Computed values

r2SCAN gives one impact of a neutral 25 eV Ar atom on alpha-cristobalite SiO2 (101) (chlorine coverage: 4.9 atoms/nm²) (incident along the normal, aimed at a point 0.1 Å from the highest Si atom, on a line that passes 0.79 Å from Cl 1.9 Å above the top and 0.10 Å from Si at the top, slab at 0 K) (remark: not checked against measurements; one trajectory, not a mean) a lasting change in total energy on going from the undisturbed target and free incident particle to the relaxed target plus any departed particles at rest of 4.66 eV.

r2SCAN predicts that one impact of a neutral 50 eV Xe atom on Si(100)-(2×1) surface with all dimers doubly occupied by Cl (one per dimer atom) (incident along the normal, aimed at a point 0.1 Å from the highest Si atom, on a line that passes 0.75 Å from Cl 1.9 Å above the top and 0.10 Å from Si at the top, slab at 0 K) (remark: not checked against measurements; a longer run might end differently; not converged with the k-mesh; one trajectory, not a mean) has a lasting change in total energy on going from the undisturbed target and free incident particle to the relaxed target plus any departed particles at rest of 7.98 eV.